Calculated properties

Compound	System	Method	Remark	Result
a shorted capacitor of polar (Pca21) Hf0.5Zr0.5O2 (111) between Si-ended CoSi2(111) electrodes	6 cation planes thick, ordered alloy, fluorite-type CoSi2 strained to fit the film, abrupt single-domain model, polarization counted from cubic fluorite	PBEsol on r²SCAN+rVV10 geometries	the same calculation in r2SCAN+rVV10 missed its lab check; includes any change in the interface's bonding	electron barrier change ΔΦn upon polarization switching (away from the electrode minus toward it) -0.04 eV
a shorted capacitor of polar (Pca21) Hf0.5Zr0.5O2 (001) between Pt(110) electrodes	8 cation planes thick, ordered alloy, fcc Pt strained to fit the film, abrupt single-domain model, polarization counted from cubic fluorite	TASK on r²SCAN+rVV10 geometries	the same calculation in r2SCAN+rVV10 missed its lab check; the electrode is strained by up to 5.7%; an electrode reconstructed; includes any change in the interface's bonding	electron barrier change ΔΦn upon polarization switching (away from the electrode minus toward it) -0.52 eV
a shorted capacitor of wurtzite Al0.67Sc0.33N (0001) between Pt(111) electrodes	8 cation planes thick, ordered alloy with zigzag chains of the rarer cation, at -1% biaxial strain, fcc Pt strained to fit the film, abrupt single-domain model	PBEsol with a finer k-mesh on r²SCAN+rVV10 geometries	the same calculation in r2SCAN+rVV10 missed its lab check; includes any change in the interface's bonding	electron barrier change ΔΦn upon polarization switching (away from the electrode minus toward it) -0.34 eV
tetragonal (P4mm) PbTiO3(001) sandwiched between short-circuited Pd(001) electrodes	16 cation planes thick, ending in TiO2 below and PbO above, fcc Pd strained to fit the film, abrupt single-domain model, at the top electrode	spin-polarized r²SCAN+rVV10 on geometries relaxed without spin	the same calculation in r2SCAN+rVV10 missed its lab check; carriers spilled into the film in r2SCAN+rVV10, so barriers and fields reflect a pinned band edge, not the interface; includes any change in the interface's bonding	electron barrier change ΔΦn upon polarization switching (away from the electrode minus toward it) 0.74 eV
wurtzite GaN(0001) film sandwiched between two Ta(110) electrodes under short-circuit boundary conditions	8 cation planes thick, bcc Ta strained to fit the film, single domain	r²SCAN+rVV10	this method missed its lab check; an interface reacted; carriers spilled into the film in r2SCAN+rVV10, so barriers and fields reflect a pinned band edge, not the interface; includes any change in the interface's bonding	electron barrier change ΔΦn upon polarization switching (away from the electrode minus toward it) -1.45 eV; change in electron Schottky barrier height on polarization reversal, scaled to a thick film (P away from minus toward the electrode) -1.37 eV; effective screening length λ_eff -0.045 Å
short-circuited capacitor of tetragonal P4mm BaTiO3(001) with Ir-terminated IrAl(001) electrodes	16 cation planes thick, ending in TiO2 below and BaO above, CsCl-type IrAl strained to fit the film, abrupt single-domain model, at the top electrode	RPBE on r²SCAN+rVV10 geometries	the same calculation in r2SCAN+rVV10 missed its lab check; the electrode is strained by up to 6.2%; a band edge may be pinned at the Fermi level; carriers spilled into the film in r2SCAN+rVV10, so barriers and fields reflect a pinned band edge, not the interface; includes any change in the interface's bonding	electron barrier change ΔΦn upon polarization switching (away from the electrode minus toward it) -0.88 eV
a shorted capacitor of polar (Pca21) HfO2 (001) between C-ended TaC(111) electrodes	8 cation planes thick, rock-salt TaC strained to fit the film, single domain, polarization counted from cubic fluorite	PBEsol with a finer k-mesh on r²SCAN+rVV10 geometries	the same calculation in r2SCAN+rVV10 missed its lab check; an electrode reconstructed; an interface reacted; includes any change in the interface's bonding	electron barrier change ΔΦn upon polarization switching (away from the electrode minus toward it) -0.40 eV
a shorted capacitor of polar (Pca21) Hf0.5Zr0.5O2 (001) between Ti-ended TiN(111) electrodes	8 cation planes thick, ordered alloy, rock-salt TiN strained to fit the film, abrupt single-domain model, polarization counted from cubic fluorite, with 1 O removed for each outermost cation at its top interface, at the top electrode	PBEsol on r²SCAN+rVV10 geometries	the same calculation in r2SCAN+rVV10 missed its lab check; a band edge is near the Fermi level in r2SCAN+rVV10, so carriers may spill into the film; includes any change in the interface's bonding	electron barrier change ΔΦn upon polarization switching (away from the electrode minus toward it) 0.72 eV
a shorted capacitor of polar (Pca21) ZrO2 (001) between Ti-ended TiN(111) electrodes	6 cation planes thick, rock-salt TiN strained to fit the film, abrupt single-domain model, polarization counted from cubic fluorite	spin-polarized r²SCAN+rVV10 on geometries relaxed without spin	the same calculation in r2SCAN+rVV10 missed its lab check; the film is so thin that its interfaces distort its middle; includes any change in the interface's bonding	electron barrier change ΔΦn upon polarization switching (away from the electrode minus toward it) 0.24 eV
a shorted capacitor of tetragonal (P4mm) PbTiO3 (001) between Ir-ended IrAl(001) electrodes	17 cation planes thick, ending in PbO, CsCl-type IrAl strained to fit the film, abrupt single-domain model	TASK on r²SCAN+rVV10 geometries	the same calculation in r2SCAN+rVV10 missed its lab check; the electrode is strained by up to 8.3%; sensitive to the k-mesh; includes any change in the interface's bonding	electron barrier change ΔΦn upon polarization switching (away from the electrode minus toward it) 0.10 eV
shorted metal-ferroelectric-metal structure of Pca2_1 HfO2(111) with W-terminated WN(0001) as top and bottom electrodes	6 cation planes thick, NiAs-type WN strained to fit the film, abrupt single-domain model, polarization counted from cubic fluorite	PBEsol with a finer k-mesh on r²SCAN+rVV10 geometries	the same calculation in r2SCAN+rVV10 missed its lab check; the electrode is strained by up to 5.0%; includes any change in the interface's bonding	electron barrier change ΔΦn upon polarization switching (away from the electrode minus toward it) -0.65 eV
shorted metal-ferroelectric-metal structure of Pca2_1 Hf0.5Zr0.5O2(001) with Mo(110) as top and bottom electrodes	8 cation planes thick, ordered alloy, bcc Mo strained to fit the film, abrupt single-domain model, polarization counted from cubic fluorite, with Ta in place of all the outermost cations and 1/2 O added for each outermost cation at its top interface, at the bottom electrode	PBEsol with a finer k-mesh on r²SCAN+rVV10 geometries	the same calculation in r2SCAN+rVV10 missed its lab check; includes any change in the interface's bonding	electron barrier change ΔΦn upon polarization switching (away from the electrode minus toward it) 0.16 eV
a shorted capacitor of polar (Pca21) ZrO2 (001) between N-ended MoN(0001) electrodes	8 cation planes thick, NiAs-type MoN strained to fit the film, abrupt single-domain model, polarization counted from cubic fluorite	PBEsol with a finer k-mesh on r²SCAN+rVV10 geometries	the same calculation in r2SCAN+rVV10 missed its lab check; the electrode is strained by up to 7.6%; an electrode reconstructed; includes any change in the interface's bonding	electron barrier change ΔΦn upon polarization switching (away from the electrode minus toward it) -1.34 eV
(0001)-oriented wurtzite Al0.67Sc0.33N between short-circuited tantalum-terminated TaC(111) electrodes	8 cation planes thick, ordered alloy with zigzag chains of the rarer cation, rock-salt TaC strained to fit the film, abrupt single-domain model	PBEsol with a finer k-mesh on r²SCAN+rVV10 geometries	the same calculation in r2SCAN+rVV10 missed its lab check; carriers spilled into the film in r2SCAN+rVV10, so barriers and fields reflect a pinned band edge, not the interface; includes any change in the interface's bonding	electron barrier change ΔΦn upon polarization switching (away from the electrode minus toward it) 1.13 eV
shorted metal-ferroelectric-metal structure of Pca2_1 HfO2(001) with Ti-terminated TiN(111) as top and bottom electrodes	8 cation planes thick, rock-salt TiN strained to fit the film, abrupt single-domain model, polarization counted from cubic fluorite	spin-polarized r²SCAN+rVV10 on geometries relaxed without spin	the same calculation in r2SCAN+rVV10 missed its lab check; includes any change in the interface's bonding	electron barrier change ΔΦn upon polarization switching (away from the electrode minus toward it) -0.02 eV
tetragonal-phase (P4mm) PbTiO3(001) with SrO-terminated SrRuO3(001) top and bottom contacts shorted together	17 cation planes thick, ending in TiO2, cubic perovskite SrRuO3 strained to fit the film, abrupt single-domain model	PBEsol on r²SCAN+rVV10 geometries	the same calculation in r2SCAN+rVV10 missed its lab check; sensitive to spin; carriers spilled into the film in r2SCAN+rVV10, so barriers and fields reflect a pinned band edge, not the interface; includes any change in the interface's bonding	electron barrier change ΔΦn upon polarization switching (away from the electrode minus toward it) 1.28 eV